With PBE, we obtain for the (10-10) face of Sc<sub>2</sub>Al intermetallic (P6<sub>3</sub>/mmc) (12.7 Å film) a specific surface energy of 1.42 J/m^2.
Calculations on the (001) face of Au<sub>2</sub>AgSn intermetallic (Cmcm) (4.9 Å film) with PET-MAD-S 1.6 (machine-learned potential) yield a specific surface energy of 0.58 J/m^2.